First-principles data

C₁₄H₂₀CoCuN₄O₁₂ (space group P-1); r2SCAN+rVV10; bulk modulus: 25 GPa